At the PBEsol on r2SCAN+rVV10 geometries level, the Ruddlesden–Popper (RP) compound Ca₃Ti₂O₇ ((001) film at -2% biaxial strain, space group Cmc21, the ideal Ruddlesden-Popper cell's axes a ≤ b) (remark: not checked against measurements) shows a ⟨Z*aa⟩ of Ca of 2.37 e, a mean Ca BEC along b of 2.37 e, an average Born effective charge of Ca along the c axis of 2.67 e, a ⟨Z*aa⟩ of Ti of 6.97 e, a mean Ti BEC along b of 6.97 e and an average Born effective charge of Ti along the c axis of 5.68 e. At the PBE0-D3(BJ)//ωB97X-D3(BJ) level, electron-impact ion-pair formation from gas-phase Ge(NH₂) giving Ge⁺ + NH₂⁻ (remark: not checked against measurements) shows a reaction threshold energy from thermochemistry at 0 K of 10.89 eV. At the HSE06 on r2SCAN geometries level, an In atom (neighbours O at 2.09, 2.09, 2.12, 2.17 and 2.20 Å; nearest metal In at 3.05 Å; 2.41 Å from the defect) at interstitial H (charge +1; as a hydroxyl; nearest metals Zn at 2.4 Å, In at 2.4 Å, In at 2.7 Å, In at 2.8 Å and In at 3.0 Å) in amorphous In-Ga-Zn-O (In:Ga:Zn = 4:2:3) (remark: such values missed their lab check, which had only other elements; a learned potential made the glass) shows a ¹¹⁵In C_Q of 272 MHz and an asymmetry parameter η of the electric field gradient tensor of 0.28. According to r2SCAN molecular dynamics, the O primary knock-on atom (PKA) in hafnium oxide (monoclinic baddeleyite structure, axes a < b < c, β = 99°, bonded to 4 Hf, 192-atom cell at 0 K, kicked about 3° off [-100], 43° from pointing at a bonded neighbour, on a line that passes 1.2 Å from the O atom 2.2 Å ahead) has a peak kinetic energy of the most energetic secondary recoil for a primary recoil of 11.9 eV of 1.4 eV, a peak kinetic energy of the most energetic secondary recoil for a primary recoil of 14.3 eV of 1.7 eV, a peak kinetic energy of the most energetic secondary recoil for a primary recoil of 17.2 eV of 2.1 eV and a peak kinetic energy of the most energetic secondary recoil for a primary recoil of 18.8 eV of 2.3 eV. At the r2SCAN + spin-orbit coupling level, orthorhombic PtSi (Pnma) (r2SCAN structure, axes b < a < c) (remark: the lattice has imaginary phonons at 295 K in one or more functionals) shows a Sharvin conductance per unit area through the (111) plane of 0.439 ×10¹⁵ S/m². According to r2SCAN+rVV10//rev-vdW-DF2, *CH₃C(N)NCHO + *O → *CH₃C(N)NCO + *OH on Cu(111) (remark: not checked against measurements) has a ΔEr (each adsorbed species calculated separately) of 0.10 eV. At the ωB97M-V/SMD//B3LYP-D4 level, the first intermediate in the aqueous cleavage of the Si-O bond of Si(OH)3-OAl(OH)3⁻ (a cluster model of a silicate of Al) by HF with H3O⁺ (3 further explicit waters, etchant at 1 mol/L, its parts already together, associative path; at this point: adduct) shows a Si-O WBO (bond to leaving group) of 0.72, an IAO partial charge of the central Si of 1.90 e, an IAO partial charge of the leaving oxygen atom of -1.07 e and a WBI of the newly formed Si–F bond of 0.41. According to rev-vdW-DF2, AlH2Cp adsorbed on Al/Sc-terminated Al3Sc(111) (remark: some starts fell apart, so it may be short-lived) has a r_max(C–C), adsorbate-internal bonds of 1.46 Å and a max. Al-H bond length (adsorbate) of 1.74 Å. According to ωB97X-D3(BJ), gaseous RuFCl2⁻ (quintet, anion of: dichlorofluororuthenium) has a vibrational zero-point energy of 0.083 eV. At the r2SCAN level, an unsupported (110) film with a thickness of 1.09 nm, made of iridium (Fm3̄m, cubic) (8 atomic layers, with 9.5 H atoms/nm² adsorbed in an ordered layer on the top face, 300 K, current along [1-10]) (remark: not checked against measurements) shows a width-normalised ballistic conductance for a chemical potential shift of -0.2 eV of 19.1 G₀/nm, a width-normalised ballistic conductance for a chemical potential shift of -0.1 eV of 22.0 G₀/nm, a width-normalised ballistic conductance for a chemical potential shift of +0.1 eV of 20.8 G₀/nm and a width-normalised ballistic conductance for a chemical potential shift of +0.2 eV of 21.9 G₀/nm. At the PBEsol level, HfO₂:Sb (Pca2₁, 18.8% cation-site substitution, 4.69% of O sites vacant for charge balance) (stress-free, one quasi-random Hf26Sb6O61 cell, uniform polarization reversal with oxygen crossing the cation planes, through Pbcm) (remark: the same calculation in r2SCAN+rVV10 missed its lab check; real films switch at far lower fields) shows an ideal coercive field from the steepest point of the switching energy profile, forward of 18.0 MV/cm and a theoretical intrinsic coercivity from the steepest slope of the polarization-reversal path, backward of 13.7 MV/cm. According to r2SCAN + T-matrix and Boltzmann transport, a carbon dopant on an oxygen site in magnesium oxide (charge -2, no free-carrier scattering, 1e20 defects/cm³, 300 K, relaxation-time approximation) (remark: this method missed its lab check on dopants that give free carriers; the defect's scattering is probably a little low) has a frequency up to which the spectral thermal conductivity integrates to 50% of κ_lat of 5.9 THz and a MFP below which phonons contribute 50% of the lattice thermal conductivity of 42 nm. At the r2SCAN+rVV10 level, the removal of one surface atom as SiF(g) on initially bare Si(100), with buckled dimers (p(2×2)), after adsorbing 6.8 F per nm² (1.18 nm² cell) (remark: not checked against measurements; an upper bound) shows an E_removal (easiest site found, any ligands from the surface) of 6.08 eV. According to optB88-vdW//rev-vdW-DF2, the reaction W((CH3)3CN)2(N(CH3)2)2(g) + 4 SiH3Cl(g) → WSi2(s) + 2 CH3C(CH2)CH3(g) + 2 CH3NCH2(g) + 2 SiCl2(g) + 5 H2(g) + 2 NH3(g) (remark: this method missed its lab check, putting depositions too far uphill) has a ZPE-uncorrected reaction energy (electronic energies only) of 4.66 eV, a Gibbs free energy of reaction at 200 °C and 1 bar partial pressure of each gas of -1.07 eV, a Gibbs free energy of reaction at 300 °C and 1 bar partial pressure of each gas of -2.17 eV and a Gibbs free energy of reaction at 400 °C and 1 bar partial pressure of each gas of -3.27 eV. At the HSE06 on r2SCAN geometries level, a Ga atom (neighbours O at 1.80, 1.81 and 1.91 Å; nearest metal Ga at 2.97 Å; 1.84 Å from the defect) with the most spin in its sphere at an O vacancy (charge +1; the missing O was bonded to 1 In and 2 Ga; nearest metals In at 1.7 Å, Ga at 1.8 Å, Ga at 2.3 Å, Ga at 3.2 Å and Ga at 3.6 Å) in low-density a-InGaZnO₄ model with ρ = 4.75 g·cm⁻³ (remark: not checked against measurements; a learned potential made the glass; this method's Ga and In couplings were 30 to 70% too small in two measured radicals; the isotropic part lacks core polarization; this form is never the stable one in HSE06) shows an isotropic hyperfine parameter for ⁶⁹Ga of 1204 MHz, a smallest-magnitude ⁶⁹Ga A-tensor principal value of 1147 MHz, an intermediate-magnitude ⁶⁹Ga A-tensor principal component of 1149 MHz and a ⁶⁹Ga HFC tensor principal value of greatest magnitude of 1317 MHz. According to r2SCAN, an O atom (bonded to 2 Ga and 2 Zn; 3.11 Å from the defect) at an O vacancy (charge +2; the missing O was bonded to 3 Ga; nearest metals Ga at 2.5 Å, Ga at 2.6 Å, Ga at 2.8 Å, Zn at 3.5 Å and Ga at 3.6 Å) in amorphous In-Ga-Zn-O (In:Ga:Zn = 1:2:1) (remark: not checked against measurements; a learned potential made the glass; includes a lasting rearrangement of the glass; without the cell's charged background, about 0.2 eV higher per unit of positive charge; with the core hole its sign may differ) has an initial-state O 1s core-level shift (CLS) from the mean O binding energy in the defect-free film of 0.43 eV and an O 1s BE shift (initial state only, same atom, defective minus pristine) of 0.18 eV. At the r2SCAN-D4//ωB97X-D3(BJ) level, the gas-phase dissociative ionization e⁻ + PdI2 → PdI + I⁺ + 2 e⁻ (remark: not checked against measurements; includes a large, rough spin-orbit shift) shows a reaction threshold energy from thermochemistry at 0 K of 12.24 eV. According to rev-vdW-DF2//r2SCAN+rVV10, the reaction Sn (second layer) + Si (top layer) → Sn (top layer) + Si (second layer) (direct exchange between the top two layers; the two bonded atoms swap places directly, with no adatom or vacancy to help) on Cl-covered Si(001)-2×1 (2.36 nm² cell) (remark: not checked against measurements) has an energy of the products relative to the reactants of -0.01 eV. At the r2SCAN+rVV10 level, the reaction MoO2Cl2 → MoO2Cl* + Cl* at a full inhibitor layer of acetylacetone (enol) (bound by Hacac → C5H7O2* + ½ H2; 2.4 per nm²) on bare Pt(111) (1.67 nm² cell) (remark: an unconfirmed saddle; the inhibitors move aside, over an unknown barrier) shows a QTAIM charge of the reacting Mo atom at the transition state of 2.19 e and a QTAIM charge of the reacting Cl atom at the transition state of -0.47 e. According to harmonic transition-state theory on rev-vdW-DF2, the CHC(C)C* fragmentation step giving CCC* + CH* on an Ni(111) slab (remark: this method missed its lab check on barriers) has a 200 °C forward rate constant, log10(k/s⁻¹) of 8.1, a 300 °C forward rate constant, log10(k/s⁻¹) of 9.0, a 400 °C forward rate constant, log10(k/s⁻¹) of 9.7 and a log10 of the reverse reaction rate per site in s⁻¹ at unit coverages and 300 °C of 4.2. At the PBEsol (partly with r2SCAN force constants) + T-matrix and Boltzmann transport level, a carbon dopant on a boron site in cubic boron arsenide (neutral, 1 unpaired electron, 1e20 defects/cm³) (remark: the same calculation in r2SCAN missed its lab check; leaves out scattering by the defect's spin or reorientation; rough, as its electronic state depends on the k-points; sensitive to a small gap between the defect's levels) shows a lattice thermal conductivity κL at 300 K in the mass-only approximation for defect scattering of 1250 W m-1 K-1 and a lattice thermal conductivity at 300 K with defect scattering from force-constant changes only of 248 W m-1 K-1. At the r2SCAN level, InGaZnO₄ in the R3m structure with 11.1% Al occupancy of the Zn positions (dopant density 1.4×10²¹ cm⁻³) (crystal with Ga and Zn in separate layers, periodic array of neutral dopants, at the undoped r2SCAN lattice, no spin-orbit coupling) (remark: not checked against measurements) shows a VBM shift upon doping, with host-core alignment of -0.142 eV, an unfolded spectral weight of the valence band maximum of 77 %, an Al character of the VBM of 0.1 %, a CBM shift upon doping, with host-core alignment of -0.048 eV, a spectral weight retained by the conduction band edge of 100 % and a proportion of the CBM wavefunction residing on Al of 0.7 %. According to LDA, (La, Ta) co-doped anatase TiO₂ (1 La_Ti + 1 Ta_Ti in 16 f.u.) (lowest arrangement found, stress-free, space group C2, the ideal anatase cell's axes a ≤ b) (remark: the same calculation in r2SCAN+rVV10 missed its lab check; the cell is polar, so this may be a frozen ferroelectric's response) has a polar soft-mode frequency ωSM along a of 248 cm^-1, a b-axis soft-mode frequency of 248 cm^-1, a soft TO mode frequency for E ∥ c of 329 cm^-1, a soft-mode fraction of the ionic dielectric tensor component ε_ion,aa of 0.13, a relative contribution of the soft mode to the lattice dielectric constant along b of 0.13 and a relative weight of the soft mode in the phonon part of the permittivity (E ∥ c) of 0.19. At the transition-state theory on optB88-vdW//r2SCAN+rVV10 level, bis(cyclopentadienyl)dihydridomolybdenum adsorbed on a full inhibitor layer of acetic acid (bound by AcOH → C2H3O2* + ½ H2; 7.4 per nm²) on W(110) (clean surface) (1.48 nm² cell) (remark: not checked against measurements; with estimated vibrations) shows a log10 of the rate coefficient for molecular desorption in s⁻¹ at 150 °C of 11.1, a log10 of the rate coefficient for molecular desorption in s⁻¹ at 250 °C of 12.3 and a log10 of the rate coefficient for molecular desorption in s⁻¹ at 350 °C of 13.0.